Calculated properties

YMnFeGe$_{2}$, slab cut parallel to the (100) plane, thickness ~8 Å, Re replacing the outermost Mn atoms
functional: DFT (PBEsol)
magnetic moment: 0.42 μB/atom

Rh4NiZn in C2/m, (010) surface, 7.9 Å film
functional: HSE06 hybrid DFT
remark: doubtful: it includes the strain energy of another functional's geometry
surface energy: 2.46 J/m2

Ta$_{10}$Ga$_{6}$N in No. 162, Cd on the Ga site, substitution level 1/12
functional: DFT (PBEsol)
substitution energy: 2.20 eV

ordered ZnCl$_{1.5}$Br$_{0.5}$ in No. 25, Sb on the Zn site (next to 2 Br and 2 Cl), substitution level 1/8
functional: r²SCAN+D3(BJ)
lattice constant a: 3.831 Å
lattice constant b: 3.722 Å
lattice constant c: 11.19 Å
mean distance from the doped site to its 4 nearest neighbours: 2.818 Å
change in volume per atom: 6.769 %

MoVSeTe$_{3}$ in No. 12, 2D form, layer count 1
functional: DFT-LDA
density of states within about 0.2 eV of the Fermi level: 0.679 states/eV per atom
spin polarisation near the Fermi level: -19.97 %
largest spin moment on one atom: 0.741 μB

ordered Sn$_{0.25}$Si$_{0.75}$ in No. 12, Ga on the Sn site, 12.5% Ga doping
functional: r²SCAN+rVV10
density of states within about 0.4 eV of the Fermi level: 0.120 states/eV per atom

Ba$_{2}$LaTaO$_{6}$ in No. 148, Ce on the Ba site, 25% Ce doping
functional: DFT (PBEsol)
remark: doubtful: the moment doesn't fit the electron count, so bands are partly filled on this k-mesh
net spin moment of the cell: 1.66 μB
largest spin moment on one atom: 1.027 μB

CsTiSeS2 in P-1, (100) surface, 16.1 Å film
functional: r2SCAN meta-GGA
ionization potential: 5.22 eV

Hf2Ta3Ge4 in P21/c, Sb substituting for Ge (next to 1 Ge, 4 Hf and 4 Ta), 1 in 16
functional: r2SCAN meta-GGA
lattice constant a: 7.005 Å
lattice constant b: 6.952 Å
lattice constant c: 6.869 Å
mean distance from the doped site to its 9 nearest neighbours: 2.857 Å
change in volume per atom: 1.352 %

ordered Ba$_{0.5}$Ca$_{0.5}$S in No. 194, Na on the Ca site, substitution level 1/8
functional: r2SCAN meta-GGA
calculated widest gap near the Fermi level: 2.490 eV
calculated gap between filled and empty levels: 0.000 eV

Zr$_{8}$N$_{2}$O in No. 12, neutral Zr-site vacancy (3-fold site), 33-atom supercell
functional: r2SCAN meta-GGA
density of states within about 0.4 eV of the Fermi level: 0.653 states/eV per atom

MoIr$_{6}$Ga in No. 123
functional: r2SCAN meta-GGA
bulk modulus: 328 GPa

(010)-oriented Zr$_{2}$CoS$_{4}$ surface in No. 8, 3.6 Å thick film
functional: r2SCAN meta-GGA
electron affinity: 4.47 eV

CdZn$_{3}$Se$_{2}$Te$_{2}$ in No. 156
functional: Stillinger-Weber (force field)
bulk modulus: 66 GPa

AgAuS in P21/m, P substituting for S, 1 in 12
functional: r²SCAN+D3(BJ)
lattice constant a: 4.038 Å
lattice constant b: 6.159 Å
lattice constant c: 5.795 Å
mean distance from the doped site to its 4 nearest neighbours: 2.410 Å
change in volume per atom: -1.982 %

(100)-oriented YZn$_{2}$Ga$_{2}$ surface in No. 129, 8.1 Å thick film
functional: r²SCAN+SOC
remark: doubtful: it includes the strain energy of another functional's geometry
surface energy: 1.25 J/m2